1. hydroxylated α-cristobalite SiO₂(101) (single silanols, 4.9 OH/nm²), band of the Ru-O stretch of OH bonded to Ru (mixed with the Ru-O stretch of O bonded to Ru and Si; one mode per cell) at the reacting site after the step O-Ru(C5H5)* + H2O + H2O → O-Ru(OH)* + CpH + H2O (earlier: RuCp2 binds at O-H and loses Cp as CpH), A_cell = 1.6 nm²: r2SCAN+rVV10 (remark: not checked against measurements; the product may have lower forms; less sure, as it couples to atoms that were held) infrared band strength per cell for out-of-plane polarisation 9.7 km/mol
2. ZnEt2 adsorbed on AlN(0001), with three F for every four top Al atoms, coverage 1.00 per nm², reacted: split into ZnC2H5 (on F) and C2H5 (on Al), 1 Zn-C bond opened: RPBE-D3//r2SCAN+rVV10 (remark: not checked against measurements; the slab has an unscreened polarization field; other products may be lower) reactive adsorption energy from the gas (negative if exothermic) -2.68 eV
3. ordered Hf₀.₅Zr₀.₅O₂ (space group Pc), pair made of an oxygen-site vacancy and an oxygen-site vacancy (VO–VO), Hf2Zr2-coordinated O site (⟨d⟩ 2.19 Å) and Hf2Zr2-coordinated O site (⟨d⟩ 2.19 Å), net magnetization 0 μB at charge 0, 1 μB at charge -1, charge 0 in a metastable form: DD-r2SCAN + one-dimensional multiphonon theory with HSE06 coupling (remark: one charge is never the lowest (negative U); from an extrapolated curve; such values missed their lab check badly, and real capture can be far faster) electron capture cross section by direct multiphonon emission at 300 K for the defect in charge state 0 2.9e-15 cm²
4. gas-phase oxidative addition of SiH₂Cl₂ to CoH(PF₃)₃ to form CoH(SiH₂Cl)Cl(PF₃)₃: transition-state theory with Eckart tunneling on ωB97M-V//ωB97X-D3(BJ) (remark: this method missed its lab check on rates; overstated, as the saddle lies below the reactants; may be far slower at low pressure) log₁₀ reaction probability per collision (100 °C, high-pressure limit) -5.9, log₁₀ reaction probability per collision (200 °C, high-pressure limit) -6.1, log₁₀ reaction probability per collision (300 °C, high-pressure limit) -6.2, log₁₀ reaction probability per collision (400 °C, high-pressure limit) -6.3
5. gaseous AsHBr, name: bromohydridoarsenic: G0W0@ωB97X-D3(BJ)//ωB97X-D3(BJ) (remark: not checked against measurements) E_B of occupied level 7 (numbered from the HOMO, degenerate levels grouped) 13.4 eV, E_B of occupied level 8 (numbered from the HOMO, degenerate levels grouped) 19.1 eV, E_B of occupied level 9 (numbered from the HOMO, degenerate levels grouped) 20.0 eV, E_B of occupied level 10 (numbered from the HOMO, degenerate levels grouped) 24.6 eV
6. gaseous W(CO)5(py), name: pentacarbonyl(pyridine)tungsten: G0W0@ωB97X-D3(BJ)//ωB97X-D3(BJ) (remark: not checked against measurements) E_B of occupied level 25 (numbered from the HOMO, degenerate levels grouped) 25.2 eV, E_B of occupied level 26 (numbered from the HOMO, degenerate levels grouped) 26.2 eV, E_B of occupied level 27 (numbered from the HOMO, degenerate levels grouped) 30.2 eV, E_B of occupied level 28 (numbered from the HOMO, degenerate levels grouped) 33.0 eV, E_B of occupied level 29 (numbered from the HOMO, degenerate levels grouped) 34.0 eV
7. reaction SiH3CH3* → CH3* + SiH3* on Si-terminated Mo3Si(110) precovered with 7.4 CH3 per nm², lateral cell area: 1.35 nm²: optB88-vdW//rev-vdW-DF2 (remark: not checked against measurements; the layer rearranges into a higher form than its reference, and a lower one may exist; the layer rearranges into a lower form than its reference; the layer has a lower arrangement that the search missed) reaction energy for separately adsorbed reactants and products 0.56 eV
8. MoN/o-ZrO₂/MoN stack in short circuit ((001)-oriented Pca2_1 film, N-terminated (0001) electrodes), thickness 8 cation planes, NiAs-structured MoN strained in plane to the ferroelectric, atomically sharp interfaces, monodomain, polarization with respect to the cubic fluorite phase: PBEsol with a finer k-mesh on r2SCAN+rVV10 geometries (remark: the same calculation in HSE06 missed its lab check; the electrode is strained by up to 7.6%; an electrode reconstructed) E_F − E_V at the interface that the polarisation points towards 0.90 eV
9. orthorhombic ZrO₂ (zirconium oxide) (space group Pca2₁), polar orthorhombic cell, lattice parameters b < c < a, [001] uniaxial tension, remaining stresses fully relaxed: HSE06 on r2SCAN geometries (remark: on a coarse k-mesh that may miss the band edges) band gap at the r2SCAN maximum stress 5.13 eV
10. one chlorine atom adsorbed on a 1T-phase PtSe₂ monolayer: GGA-PBEsol (remark: the same calculation in r2SCAN+rVV10 missed its lab check on barriers) E_a for hopping along the fast-diffusion direction 0.184 eV
11. Si(100)-(2×1), with one Br on each dimer atom, etch step (*Si)2SiBr2 + F(g) → (*Si)SiBr2F + *Si• (F• breaking the Si-Si back bond; once the site has reacted with 1 Br2), 1.18 nm² cell: HSE06-D3(BJ)//r2SCAN+rVV10 (remark: not checked against measurements; includes the strain of a crowded layer; one ligand starts as a bridge to another atom; other bonds change too) best-site reaction energy, ΔE_r, with the separated reactants as the zero of energy -4.40 eV
12. clean (100) surface of germanium with p(2×2) ordering of buckled dimers, surface Ge atom (bonded to 4 Ge, and to Al of the adsorbate; 1.8 Å below the adsorbate-free surface's top heavy atom) beside the adsorbed product of the step AlMe2(OiPr) → AlMe(OiPr)* + Me*, adsorbate coverage of 0.78 per nm²: HSE06 ΔSCF on r2SCAN+rVV10 geometries (remark: its lab check passed, but had no case like this; a 3p hole stands in for the 3d one; the product may have lower forms) Ge 3d5/2 binding energy (referenced to the vacuum level of the adsorbate-free surface, calibrated to one measured line) 33.76 eV, E_B(Ge 3d5/2) − E_B(substrate Ge 3d5/2) -0.07 eV
13. free-standing rutile (P42/mnm) TiO₂(110) slab with 6 cation layers, dopants in the second cation layer: 2 Lu for Ti and 1 O vacancy in a bare 2×1 cell of 38 Å²: r2SCAN+rVV10 (remark: not checked against measurements) mean effective coordination number (ECoN) of Lu 6.65, mean Lu bond distance 2.247 Å, average Bader effective charge of Lu 2.13 e, minimum distance between lutetium atoms 4.00 Å, closest Lu-to-O-vacancy distance 1.11 Å, average change in the vectors between bonded atoms far from any dopant 0.02 Å
14. O vacancy holding one H in amorphous Ga-Zn oxide (Ga:Zn = 1:5), averaged across sites: DD-PBE0 + transition-state theory with r2SCAN prefactors (remark: a learned potential made the glass; not checked against measurements) lg(k/s⁻¹) at 100 °C of the lowest-barrier reaction turning metal-bound H into hydroxyl, q = +1 -5.1, lg(k/s⁻¹) at 250 °C of the lowest-barrier reaction turning metal-bound H into hydroxyl, q = +1 0.0
15. interstitial C atom in the vicinity of the a-Al₂O₃/a-InGa₃Zn₂O₈ interface, 0.8 Å into the amorphous InGa3Zn2O8 from interface 2, bonded to 1 Ga + 2 O at charge +2, bonded to 1 Ga + 1 In + 1 O at charge 0: r²SCAN (remark: one site in one model; shallow levels aren't counted; includes a wider rearrangement of the stack) thermodynamically stable charge state for all Fermi levels in the gap of amorphous InGa₃Zn₂O₈ 2 e
16. gaseous SnMe3(CH2Ph), name: (benzyl)trimethyltin: G0W0@ωB97X-D3(BJ)//ωB97X-D3(BJ) E_B of occupied level 1 (numbered from the HOMO, degenerate levels grouped) 8.2 eV
17. amorphous In-Ga-Zn-O (In:Ga:Zn = 3:2:1), O atom (neighbours Ga at 1.89 Å (which has 5 O), In at 2.06 Å (5 O), In at 2.20 Å (5 O); 2.24 Å from the defect) at an O vacancy holding one H (charge -1; as H on metal; the missing O was bonded to 2 In and 1 Ga; nearest metals Ga at 1.9 Å, In at 2.3 Å, In at 2.3 Å, In at 3.3 Å and In at 3.5 Å): LAK ΔSCF on r2SCAN geometries (remark: not checked against measurements; a learned potential made the glass; it may ionize in a larger cell; metals trap two of the electrons, and in HSE06 such forms are almost never as stable as charge +1; without the cell's charged background, about 0.2 eV higher per unit of positive charge) XPS chemical shift ΔE_b of the O 1s level relative to its mean in the defect-free film -0.49 eV
18. clean InAs(110) surface, surface As atom (bonded to 3 In, and to Hf of the adsorbate; 0.2 Å below the adsorbate-free surface's top heavy atom) beside the adsorbed product of the step Hf(NMe2)4 → Hf(NMe2)3* + NMe2*, adsorbate coverage of 0.64 per nm²: r2SCAN ΔSCF on r2SCAN+rVV10 geometries (remark: its lab check passed, but had no case like this; the product may have lower forms) E_B(As 3d5/2) − E_B(substrate As 3d5/2) -0.04 eV, initial-state part of BE(As 3d5/2) − BE(substrate As 3d5/2) -0.22 eV, core-hole screening contribution to the As 3d5/2 BE shift relative to the substrate signal 0.18 eV
19. OH-covered wurtzite ZnO(0001) with 5.6 bridging OH groups per nm², reaction OH* + HCOOH → O2CH* + H2O (surface group's replacement), lateral cell area of 1.08 nm²: r2SCAN+rVV10 (remark: not checked against measurements; the polar slab has an unscreened field; the product isn't quite the equation's) energy of reaction between isolated reactants and isolated products -0.99 eV, reaction energy from separated reactants to adsorbed products, before desorption -2.17 eV, product desorption energy 1.17 eV
20. complex of Ta(CH₃O)₅ with atomic oxygen that precedes the gas-phase abstraction yielding Ta(CH₃O)₄(HCHO) and OH, triplet state: ωB97X-D3(BJ) sum of atomic spin populations over the first reactant 0.75
21. Rh interstitial in a-As₂Se₃, average of the lowest-energy sites of the cells: r2SCAN+rVV10 on r2SCAN geometries (remark: not checked against measurements; a learned potential made the glass; the guest binds to a flaw of the glass in some cells) (1+/3+) transition level above the valence band 0.04 eV, (1−/1+) transition level above the valence band 0.61 eV
22. cubic SrTiO3 (Pm-3m) with W on 3.7% of the Ti sites (6.2×10²⁰ cm⁻³), periodic array of neutral dopants, at the undoped r2SCAN lattice, no spin-orbit coupling: LAK on r2SCAN geometries (remark: the same calculation in HSE06 missed its lab check) calculated band-gap change ΔE_g for jellium electron doping of the pure host to the same carrier concentration 0.106 eV, optical effective mass m*_opt of the dopant-free host with as many extra electrons and a uniform neutralizing background 0.777 m_e, unscreened plasma frequency of the undoped host with the same number of electrons in a jellium background 1.49 eV
23. amorphous In-Ga-Zn-O (In:Ga:Zn = 5:1:6), Zn atom (bonded to 5 O; 3.65 Å from the defect) at interstitial H (charge -1; as H on metal; nearest metals Zn at 1.7 Å, Zn at 1.8 Å, Zn at 2.9 Å, Zn at 2.9 Å and In at 3.1 Å): r²SCAN (remark: such values missed their lab check; a learned potential made the glass; usually not the lowest form at this charge; the sign means little, as η is near 1) C_Q(⁶⁷Zn) 22.2 MHz, η (EFG) 0.94
24. O vacancy holding one H in amorphous In-Sb oxide (In:Sb = 5:1), charge state +1, H–Sb bond 1.82 Å, H–In bonds 2.20 and 2.25 Å, shortest H–O distance 2.51 Å: r²SCAN (remark: a learned potential made the glass; this method's wavenumbers just missed their lab check) highest-frequency H vibrational mode (harmonic) 1492 cm-1, Bader atomic charge of H -0.46 e